Computed values

Task: estimate the r2SCAN-D4//rev-vdW-DF2 result for solid Ru(C11H18)(cod) (C11H18 has SMILES C=C(CC(C)=C([CH2-])C)[C-](C)C) (molecular crystal, space group P21/c, 4 formula units per primitive cell) (remark: the same calculation in rev-vdW-DF2 missed its lab check on differences between like compounds).
Answer: sublimation energy at 0 K without ZPE 111.0 kJ mol⁻¹, estimated sublimation enthalpy ΔH_sub at 298 K (static ΔE_sub − 2RT) 106.1 kJ mol⁻¹ and D4 term of the sublimation energy excluding zero-point and thermal effects 76.1 kJ mol⁻¹

Task: estimate the r2SCAN+rVV10 result for a restructured, hydroxylated h-La2O3(0001) surface bearing OH, after OH-to-Br exchange at 2.5 sites per nm² (1.20 nm² cell) (remark: a rebuilt layer, which a real surface needn't reach; from a provisional projection).
Answer: average La-O back-bond ICOHP before surface modification (bonds that stay intact, surface La that receives 1 added Br) -3.09 eV and final-state average ICOHP of the unbroken back bonds to O of surface La atoms having 1 added Br neighbors -3.10 eV

Q: What does r²SCAN give for a Ga atom (bonded to 4 O; 3.52 Å from the defect) at an O vacancy (charge +2; the missing O was bonded to 2 In and 1 Zn; nearest metals In at 2.2 Å, In at 2.5 Å, Zn at 2.7 Å, Ga at 3.4 Å and Ga at 3.5 Å) in amorphous oxide with a metal composition of In:Ga:Zn = 1:3:2 (remark: not checked against measurements; a learned potential made the glass; includes a lasting rearrangement of the glass; without the cell's charged background, about 0.2 eV higher per unit of positive charge; with the core hole its sign may differ)?
A: The Ga 1s binding energy shift in the initial-state approximation, relative to the Ga mean in the pristine film is 0.69 eV and the initial-state Ga 1s core-level shift (CLS) from the same atom's binding energy in the pristine structure is 0.28 eV.

Task: estimate the r²SCAN result for a substitutional Te dopant in cubic diamond (C).
Answer: number of singly occupied orbitals in the +2 charge state 0.0, number of singly occupied orbitals in the +1 charge state 1, number of singly occupied orbitals in the 0 charge state 0.0 and number of singly occupied orbitals in the -1 charge state 1

Q: What does DD-RSH-CAM give for interstitial Li in WO3 (space group #14) (remark: a lower state may be missing; this method missed its lab check)?
A: The most positive thermodynamically stable charge state is 1 e and the minimum stable charge state is 0.00 e.

Task: estimate the HSE06 result for an O atom (bonded to 2 Si at 1.61 to 1.64 Å with an angle of 140°; 3.5 Å from the defect's centre; 0.8 Å into the amorphous SiO2 from the Si/SiO2 interface at the channel's lower face) at a Si dangling bond (backed by three Si) (charge 0; spin moment 1 μB; 0.7 Å into the Si from the Si/SiO2 interface at the channel's lower face) in a stack of HfO2/SiO2 on Si(001) (remark: one small model of the interface).
Answer: ground-state IAO charge of O -0.90 e

Q: What does DD-r2SCAN give for interstitial Co in monoclinic HfO2 (space group #14) (net spin 0 μB at charge -1 and 1 μB at charge -2) (remark: one charge is never the lowest (negative U))?
A: The mass-weighted lattice relaxation ΔQ between the -1 and -2 charge states is 6.80 amu^½ Å and the ΔR_max between charge states -1 and -2 is 0.84 angstrom.

Q: What does LAK on r2SCAN geometries give for an O atom (bonded to 4 Zn; 3.02 Å from the defect) at an O vacancy (charge 0; the missing O was bonded to 1 In and 3 Zn; nearest metals In at 1.2 Å, Zn at 2.0 Å, Zn at 2.4 Å, Zn at 2.8 Å and Zn at 3.3 Å) in amorphous In-Ga-Zn oxide (In:Ga:Zn = 3:1:1) (remark: such values missed their lab check; a learned potential made the glass; the sign means little, as η is near 1)?
A: The NQCC C_Q for ¹⁷O is 0.86 MHz.

Task: estimate the LAK on r2SCAN geometries result for an O atom (bonded to 1 In, 1 Ga and 2 Zn; 3.60 Å from the defect) at interstitial H (charge -1; as a hydroxyl; nearest metals In at 2.4 Å, In at 2.5 Å, Ga at 2.9 Å, Ga at 2.9 Å and In at 3.1 Å) in amorphous oxide with a metal composition of In:Ga:Zn = 4:2:3 (remark: such values missed their lab check; a learned potential made the glass; it may ionize in a larger cell; metals trap two of the electrons, and in HSE06 such forms are almost never as stable as charge +1; includes a lasting rearrangement of the glass).
Answer: NQCC C_Q for ¹⁷O -2.57 MHz

Task: estimate the rev-vdW-DF2 result for the reaction AlH2(Cp)* → AlH(Cp)* + H* on Al/Co-terminated CoAl(110).
Answer: Al-H bond length in the transition state (breaking bond) 2.48 angstrom, ν_imag of the transition state (magnitude, slab frozen) 351 cm⁻¹, net QTAIM charge on the adsorbate in the transition state -0.68 e and ΔZPE‡ (forward) -0.04 eV

Q: What does PBEsol ΔSCF on r2SCAN+rVV10 geometries give for a Ge atom (in GeH3; bonded to 3 H, and to 3 Ru of the surface) of reacted GeH4 (split into GeH3 (on Ru) and H (on Ru)) on Ru(0001), with a quarter layer of O in hcp hollows (2×2) (coverage 0.99 per nm²) (remark: not checked against measurements; a 3p hole stands in for the 3d one; other products may be lower)?
A: The work-function-corrected Ge 3d5/2 binding energy shift vs. Ge with 4 bonded H neighbours in GeH4 vapour (Φ of the adsorbate-free surface added) is -2.29 eV.

Q: What does RPBE ΔSCF on r2SCAN+rVV10 geometries give for a C atom (in C4H10AlO; bonded to 3 H and Al) of reacted AlMe2(OiPr) (split into C4H10AlO (on W) and CH3 (on W)) on W(110) (clean surface) (coverage 0.88 per nm²) (remark: not checked against measurements; other products may be lower; a charge-transfer final state, so the main line may lie higher)?
A: The C 1s binding energy plus adsorbate-free surface work function, minus the 1s binding energy of C bonded to 3 H and Al in gaseous dimethylaluminium isopropoxide is -1.19 eV.

Task: estimate the rev-vdW-DF2 result for Al(N(CH3)2)F2 adsorbed on Al-terminated RuAl(100) (remark: this method missed its lab check).
Answer: surface binding energy of the adsorbate, Eb (negative if bound) -2.96 eV and E_f [Al(s)/CH4(g)/NH3(g)/HF(g)/H2(g) references] -3.95 eV

Q: What does r2SCAN+rVV10 give for the reaction Si-C + HF → Si-F + H-C of one molecule with one Si-C bond in hydrogenated amorphous SiCN with 21 atomic percent hydrogen (simulated as Si46N32C26H28) (mean over 3 typical bonds) (remark: barely checked against measurements; the glass is a bond-switching model; this glass's gap and easiest reactions may be those of defects; probably about 0.2 eV too low, to judge by coupled cluster on molecules; many such bonds gave no path)?
A: The ETS (vs. free gas + empty glass) is 0.98 eV and the energy barrier relative to the most stable pre-reaction complex at the bond is 1.16 eV.

Q: What does rev-vdW-DF2 give for interstitial O at the coincidence interface of NiAl(110) with two sheets of graphene (one solute atom per 1.04 nm², matched at 9:20 surface cells, rotated by 30°, graphene strained by 0.8% and -1.2%) (remark: not checked against measurements; an idealized interface, with no sites tried inside the graphene)?
A: The segregation energy at the most stable site, relative to an interstitial site in bulk NiAl (negative = favourable) is -2.29 eV.

Q: What does RPBE//r2SCAN+rVV10 give for the etch step HBr(g) → Br (on 3 Ti) + H (on 3 Ti) (HBr breaking its H-Br bond) on Ti (0001) surface, no adsorbates (1.19 nm² cell) (remark: not checked against measurements; its electronic state is in doubt; r2SCAN+rVV10's magnetism here may be an artefact)?
A: The reaction energy referenced to the separated reactants is -3.00 eV.

Q: What does DD-PBE0 give for an O vacancy in amorphous In-Ga-Zn oxide (In:Ga:Zn = 2:1:2) (Fermi level at the conduction band minimum, against ½O2) (remark: a learned potential made the glass; not checked against measurements; some of its traps are shallow in r2SCAN, and may ionise in a larger cell)?
A: The SD of E_form over sites (charge state 0) is 0.37 eV.

Task: estimate the r2SCAN molecular dynamics result for one impact of a neutral 15 eV Ar atom on rearranged form of amorphous SiO2 with F (incident along the normal, on a line that passes 0.56 Å from F 1.4 Å below the top and 0.92 Å from Si 2.3 Å below the top, slab at 0 K) (remark: the total energy wasn't well conserved; one trajectory, not a mean; a learned potential made the glass).
Answer: kinetic energy of the retained atoms at the end of the 695 fs run 2.08 eV, change in potential energy ΔU at the end of the trajectory, t = 695 fs 2.37 eV and final energy loss to the surrounding solid through damping after 695 fs 11.04 eV

Task: estimate the PBEsol result for La–Ce co-doped polar o-phase HfO2 (Pca2_1) with La on 6.25% and Ce on 3.12% of cation sites, compensated by vacancies on 1.56% of O sites (stress-free, one quasi-random Hf29La2CeO63 cell, uniform polarization reversal with oxygen crossing the cation planes, through Pbcm) (remark: not checked against measurements).
Answer: polarization switching barrier 147.3 meV per formula unit, energy difference between the reversed and initial states at fixed dopant positions -1.1 meV per formula unit and switched charge density along c divided by two (Ps) 69.0 μC cm⁻²

Q: What does DD-r2SCAN give for a substitutional Fe impurity at the Mg site in B1 MgO (in its lowest form at each charge) (remark: the supercell may bias an open shell's anisotropy; not checked against measurements)?
A: The dΔE_f/dε for (001) in-plane biaxial strain (positive in tension), q = +1, εF = 0 at the VBM is -9 meV/% and the dE^f/dε under [110] uniaxial tension, charge state +1, EF = EV is -4 meV/%.

Q: What does r²SCAN give for an O-enriched TaN(001)/a-SiO2/TaN(001) stack (+4.0 O/nm²) (remark: one small model of the interface)?
A: The areal density of electrons transferred to the electrode (Bader) is -4.88 per nm².

Q: What does r2SCAN+rVV10 on r2SCAN geometries give for an extra Al atom in amorphous InGaZnO4 (charge +3, Fermi level at mid-gap, mean over cells' lowest sites) (remark: not checked against measurements; a learned potential made the glass)?
A: The formation energy in the Al-rich limit (bulk Al reference) is -6.83 eV and the solution energy relative to a free aluminum atom is -10.56 eV.

Q: What does r2SCAN+rVV10 give for the reaction Al(CH3)3(g) → Al(CH3)2* + CH3* (dissociative adsorption; Al(CH3)2 goes to the Ga rest atom and CH3 to the Ga adatom) at an adatom and the nearest rest atom (bare Ga and bare Ga) on GaN(0001)-(2×2)-Ga_ad, clean surface (1.05 nm² cell) (remark: the saddle covers only a later part of the step)?
A: The ZPE correction to Ea (initial state of the path as reference) is -0.01 eV and the zero-point vibrational energy (ZPVE) correction to the TS energy, relative to the separated reactants is 0.01 eV.

Task: estimate the CCSD(T)//ωB97X-D3(BJ) result for the gas-phase ion-pair formation e⁻ + SiH2Cl2 → SiHCl2⁺ + H⁻ + e⁻ (remark: not checked against measurements).
Answer: 0 K thermochemical limit for the reaction 10.97 eV